Simulation summary

ScVCoB6 in No. 55 was studied in r2SCAN, where its atomic volume equals 8 A^3/atom.

double perovskite strontium aluminum tantalate in No. 225 (temperature: 300) was studied in r2SCAN, where its r2SCAN-BTE phonon thermal conductivity at 300 K, maximised over all directions equals 9.20 W/m·K, its isotopically pure average lattice thermal conductivity at 300 K (r2SCAN, BTE) equals 9.22 W/m·K, its four-phonon contribution to the total scattering rate of heat-carrying phonons at 300 K (BTE, r2SCAN) equals 15.7 %, its Λ50 at 300 K (phonon BTE, r2SCAN) equals 6.9 nm, its κph,a (300 K, r2SCAN BTE) equals 9.20 W/m·K and its lattice contribution to the thermal conductivity along b at 300 K (Boltzmann transport, r2SCAN meta-GGA) equals 9.20 W/m·K.

Zr2TiO3 in No. 189 was studied in r2SCAN, where its enthalpy of formation equals -2.8 eV/atom.

Within r2SCAN, the (012) surface of Nb3CN in Fddd is found to have an E_vac − EF of 3.5 eV.

Within r2SCAN, Tc2Os3C in No. 187 (wavelength: 633, thickness: 10) is found to have a colour coordinate b* of -7, a CIELAB chroma C*ab of 7, a total solar absorptance of a smooth, flat surface of 40 %, a T_vis (daylight, 10 nm thick film) of 15 %, a bandwidth of hyperbolic dispersion of 0.15 eV and a ΔR between polarizations at 633 nm of 4 points.

Within r²SCAN+rVV10, In3MoS2 in No. 187 is found to have a calculated VBM–CBM gap of 0.0 eV.

SrTa3Ir2PtCuSn4 in No. 160 was studied in r2SCAN, where its calculated minimum direct band gap equals 0.72 eV.

TaBO4 in I41/amd (temperature: 300, mass of: Ta, mass: 92.9) was studied in Boltzmann equation in PET-MAD, on a structure that the potential relaxed and DFT didn't, with Ta's mass set to 92.9, where its average lattice thermal conductivity at 300 K from the Boltzmann transport equation (machine-learned potential, mass of one element changed) equals 41.99 W/m·K, its lattice thermal conductivity along the most conductive direction at 300 K from the Boltzmann transport equation (machine-learned potential, atomic mass of one element changed) equals 50.52 W/m·K, its phonon thermal conductivity κph in the lowest-κ direction at 300 K, from the Boltzmann equation with an ML potential and a modified mass for one element equals 37.72 W/m·K, its ratio of maximum to minimum directional lattice thermal conductivity at 300 K from the Boltzmann transport equation with a machine learning potential and a modified atomic mass for one element equals 1.34, its isotopically pure κ_lat at 300 K (orientational average, phonon BTE, machine-learned force field, mass substitution on one element) equals 42.20 W/m·K and its MLIP-BTE average phonon linewidth normalized by frequency at 300 K with mass substitution on one element equals 0.66 %.

SrLa2Si2S2 in No. 166 was studied in PBEsol, where its compression modulus equals 74 GPa.

Ta9As in No. 63 was studied in r²SCAN+rVV10, where its ratio of the two largest principal plasma energies (smaller/larger) equals 0.51, its total solar absorptance of a smooth, flat surface equals 39 %, its T_vis (daylight, 10 nm thick film) equals 24 %, its −Re(ε)/Im(ε) at a wavelength of 633 nm equals 0.00, its reflectivity at 633 nm equals 54 % and its ΔR between polarizations at 633 nm equals 2 points.

Within Boltzmann equation in the hybrid HSE06, CdAu2SnS4 in Pmma (temperature: 300) is found to have an average κL at 300 K (HSE06, BTE) of 2.74 W/m·K, a lowest principal lattice thermal conductivity κ_lat at T = 300 K with the HSE06 hybrid functional of 2.30 W/m·K, a HSE06 anisotropy ratio (max/min) of the lattice thermal conductivity at 300 K of 1.3, a mean phonon Γ/ω (HSE06, 300 K) of 2.8 % and a κC/(κP + κC) at 300 K (phonon BTE, HSE06) of 6.54 %.

Within r²SCAN+rVV10, ordered Na0.5Li0.5Ca2SbO in No. 115 is found to have a net magnetic moment μ of 0.0 μ_B/atom.

Within r2SCAN, Gd9Ti6TaO28 in No. 1 (remark: the magnetic order is undecided) is found to have a net magnetic moment μ of 0.2 μ_B/atom.

Ni6Be5Zn3 in No. 123 was studied in phonons alone in r²SCAN, at 300 K, where its mean free path of conduction electrons at 300 K with the r2SCAN meta-GGA equals 18.8 nm.

silicon disulfide in No. 26 was studied in r²SCAN+rVV10, where its net magnetic moment μ equals 0.0 μ_B/atom.

Within PBEsol, Cu3AgP8 in No. 14 is found to have an atomic volume of 16 A^3/atom.

Within r2SCAN, the (131) surface of YTiTaO6 in P21/c is found to have an IP of 6.9 eV.

arsenic triselenide in No. 5 was studied in TASK, where its TASK-calculated energy separation between the lowest direct gap and the fundamental gap equals 0.21 eV.

ZrMoGe4 in P4/mmm was studied in PBEsol, where its compression modulus equals 147 GPa.

Within r2SCAN, Na4Li3Se in No. 129 is found to have an enthalpy of formation of -0.5 eV/atom.

silver indium sulfide in No. 156 (element: Ag) was studied in r²SCAN+rVV10, harmonic, where its 1D u_rms(Ag) at 298 K (r2SCAN) equals 0.209 Å.

Within PBEsol, with HSE06's band energies, HgBeSe2 in No. 122 (carriers: electrons) is found to have a share of electron resistivity from LA and TA phonon scattering (nearest 5%) of 0.00 % and a HSE06 electron DOS effective mass of 0.16 m0.

Sc3Mg7N2 in No. 194 was studied in r2SCAN, where its mass per unit volume equals 2.42 g cm⁻³, its energy relative to competing phases equals 3 meV/atom, its atomization energy per atom equals 3.54 eV/atom and its Fermi-level density of states equals 0.38 per eV per atom.

NaAu2Tl in No. 51 was studied in r2SCAN, where its mass per unit volume equals 11.14 g cm⁻³, its energy relative to competing phases equals 58 meV/atom, its atomization energy per atom equals 2.73 eV/atom and its Fermi-level density of states equals 0.31 per eV per atom.